Simulation summary

Formula	Symmetry	Method	Result
ordered Sr0.5Ca0.5Au2Sn	R-3m	DFT (r2SCAN)	formation energy -0.57 eV/atom
Ag5Au2Ga2	C2/m	DFT (r2SCAN)	bulk modulus 99 GPa